Si(100)-(2×1) passivated with one H per dimer atom (two per dimer), etch step H(g) → H (on its neighbour Si), with the surface's Si-Si parted (the first reaction of H• near the Si-Si back bond of (*Si)2(*SiH)SiH), 1.18 nm² cell by r2SCAN+rVV10 => zero-point energy correction to the reaction energy, from separated reactants to product 0.18 eV